Computed values

| Compound | Symmetry | System | Theory | E_surf [J/m^2] |
|---|---|---|---|---|
| CdTi2C MAX phase (0001) surface | - | - | r2SCAN+rVV10 | 1.81 |
| AcGaGe | P-6m2 | (11-20) surface | r²SCAN | 0.75 |
| AuNi2Mg3La3 (20-21) surface | No. 189 | NM calculation | r²SCAN | 0.94 |
| TiRe4OsN2 | P-6m2 | (10-10) surface | r²SCAN | 3.24 |
| AcSBr | Pnma | (201) surface | r2SCAN+rVV10 | 0.62 |
| BaNi2B2C | I4/mmm | (112) surface, no spin | r²SCAN | 0.61 |
| Rh3YB2 (20-21) surface | No. 191 | - | r2SCAN+rVV10 | 2.27 |
| Ag2AcBa (001) surface | No. 11 | - | r²SCAN | 0.50 |
| MoN2 | P63/mmc | (0001) surface | r²SCAN | 2.13 |
| Cu5Pd (10-10) surface | No. 187 | - | PBE | 1.30 |
| Ir2NiYB2 (201) surface | No. 65 | NM calculation | r²SCAN | 1.96 |
| RhLaP (112) surface | No. 109 | - | r2SCAN+rVV10 | 1.32 |
| TiSiSe (103) surface | No. 62 | - | r2SCAN+rVV10 | 1.23 |
| PtLa2Ge (001) surface | No. 38 | - | r²SCAN | 0.69 |
| Pt3TcB (0001) surface | No. 156 | - | r²SCAN | 1.56 |
| La4Bi | I4/m | (121) surface | r2SCAN+rVV10 | 0.80 |
| Au4Mg (231) surface | No. 87 | - | r²SCAN | 1.01 |
| HgF2 (0001) surface | No. 164 | - | rev-vdW-DF2 | 0.13 |
| RuLaGe3 (100) surface | No. 107 | - | r²SCAN | 1.17 |
| Ag3Sb (201) surface | No. 59 | - | r²SCAN | 0.61 |
| PtTh2Ge2As (001) surface | No. 44 | - | r2SCAN+rVV10 | 1.02 |
| Zr2MoTc | Fm-3m | (100) surface | r2SCAN+rVV10 | 2.57 |
| TaPbS2 (0001) surface | No. 187 | - | PBE | 0.33 |
| BiAuY (111) surface | No. 216 | - | r2SCAN+rVV10 | 0.63 |